DFT results

crystal; space group; case; theory; result
silver mercury gallium telluride AgHg2GaTe4; I-42m; -; MACE-MPA-0 (machine-learned potential); ΔHf -0.25 eV/atom
cesium rubidium lanthanum oxide CsRbLa2O4; P-6m2; -; HSE06+BSE; refractive index at λ = 589 nm from the Bethe–Salpeter equation 2.057
SrAgZn2Ga; Imm2; on the lattice of SrMgZn2Ga; r2SCAN; ρ(300 K) 26.0 μΩ cm
calcium palladium nickel phosphide CaPdNiP2; I-4m2; -; LDA; ΔHf -0.92 eV/atom